Calculated properties

Formula; Space group; System; measured; Method; Remark; Result
La2MgO6Sn; R-3; +2.4% [0001] uniaxial strain; -; r2SCAN; -; theoretical band gap 4.91 eV
BCuS2; I-42d; -0.5% [110] uniaxial strain; -; vdW-DF; -; "energy relative to the unstrained cell 0.167 meV/atom; uniaxial stress, positive in tension -0.714 GPa"
Al2InP2Sb; Imm2; -; -; r2SCAN; -; electron effective mass 0.34 electron masses
CdSe2Zn; Cm; -; -; HSE06; -; formation energy -0.81 eV per atom
InNi2Sn; P6_3/mmc; -; -; PBEsol; -; "density of states within about 0.2 eV of the Fermi level 0.352 states/eV per atom; shear modulus (Hill average) 54.23 GPa; Young's modulus (Hill average) 142.8 GPa; elastic constant C11 222.1 GPa; elastic constant C12 103.7 GPa; elastic constant C13 91.33 GPa"
CuS3ScSn; P2_1/m; using the YCuSnS3 cell parameters; -; SevenNet-l3i5 (machine-learned potential); without LO-TO splitting; highest zone-center phonon 273 cm⁻¹
Ag4Sc3Y; Im-3m; -; -; LDA; doubtful: it includes the strain energy of another functional's geometry; energy of mixing from YAg and ScAg in the Pm-3m structure 20.20 meV/atom
F7Li3Si; Cm; -; -; PBEsol; -; "density 2.262 g/cm³; mean distance to the nearest neighbour 1.725 Å; lattice constant a 8.547 Å; lattice constant b 6.389 Å; lattice constant c 4.965 Å; β of the conventional cell 99.85 °"
BeCd2S2Se; I-4m2; -; -; HSE06; -; theoretical smallest direct gap 2.310 eV
K3NbO4; Imm2; -; -; HSE06+BSE; -; "binding energy of the lowest direct exciton 1.169 eV; refractive index at 589 nm with excitons 1.697"
CGe4; C2/m; -; -; rev-vdW-DF2; -; density of states within about 0.2 eV of the Fermi level 0.069 states/eV per atom
Cu3Mo; Pmmm; -; -; r2SCAN; -; "mean Fermi velocity 4.023 10⁵ m/s; Drude plasma energy (mean over directions) 5.774 eV; resistivity times mean free path, ρλ (mean over directions) 9.171 10⁻¹⁶ Ω m²"
Ge3Pt4Si; Pm; -; -; PBEsol; -; bulk modulus 172 GPa
Zr4AgSnC2; P-6m2; -; -; r2SCAN; -; phonon-limited resistivity at 300 K 44.1 μΩ cm
Au3O; P-31m; -; -; CHGNet 0.3.0 (machine-learned potential); -; volume 16.5 Å³ per atom
Ca6S2SeTe3; C2; -; -; HSE06; -; theoretical band gap 2.29 eV
ScAsO4; I41/a; -; -; mBEEF; -; volume 10.6 Å³ per atom
CCsN; Pmmn; -; -; PET-MAD-S 1.6+D3(BJ) (machine-learned potential); -; bulk modulus 14 GPa
rhombohedral FeLaO3; R-3c; 7.5 GPa; FeLaO3 (orthorhombic perovskite, Pnma) at ambient pressure: saturation moment per atom = 0.0088 μB (single crystal, in a saturating field, weak ferromagnetic moment of canted antiferromagnet, bulk); LDA; -; magnetic moment 0.58 μB per atom
AlGa3Sb4; Amm2; -; -; DD-RSH-CAM; -; theoretical band gap 0.84 eV
Hf2InN; R-3m; -; -; PBEsol; -; "lowest optical phonon at the zone centre (negative if imaginary) 83.46 cm⁻¹; resistivity from phonons at 300 K (in the basal plane) 20.83 μΩ cm; resistivity from phonons at 300 K (along c) 24.22 μΩ cm; electron-phonon coupling constant λ 0.344; electrons' mean free path at 300 K 8.815 nm"
B2Nb4SnTe; P-6m2; +2.4% [11-20] uniaxial strain, lateral dimensions fixed; -; r2SCAN; -; "mean distance to the nearest neighbour 2.446 Å; shortest distance from B to its first shell of neighbours 2.281 Å; longest distance from B to its first shell of neighbours 2.312 Å"
1T-NbSe2; -; +0.75% [1-100] uniaxial strain; -; vdW-DF-cx; without LO-TO splitting; highest zone-center phonon 303 cm⁻¹
Cd2HgMg2Te5; R3m; 4.5 GPa; -; PET-MAD-S 1.6 (machine-learned potential); -; lowest optical phonon at the zone centre (negative if imaginary) 15.30 cm⁻¹
KScTe2; P6_3/mmc; using the RbScTe2 cell parameters; -; r2SCAN; -; "mean distance to the nearest neighbour 3.140 Å; mean distance from the K site to its 6 nearest neighbours 3.600 Å"
NbPtTi2; Fm-3m; -; -; HSE06; -; bulk modulus 188 GPa
ZrPtSn; F-43m; -; -; HSE06; -; theoretical band gap 1.31 eV
Cl6K2LaRb; R3; +1.5% [0001] uniaxial strain; -; r2SCAN; -; static dielectric constant 5.1
Pt2S2Se3SnTe; Cm; -; -; HSE06+D3(BJ); -; energy of mixing from SnPt2S2Se4 and SnPt2S2Te4 in the C2/m structure -7.186 meV/atom
GaSb; -; -; cohesive energy = 2.99 eV per atom (zincblende); AFQMC; -; cohesive energy 3.107 eV/atom
Al3As5B2; R3m; ε_biax = +2.4% in the (10-10) plane; -; HSE06; -; theoretical band gap 1.10 eV
Hg4Se5TeZn2; P3m1; ε_biax = +2% in the (10-10) plane; -; PBEsol; -; lowest optical phonon at the zone centre (negative if imaginary) 17.50 cm⁻¹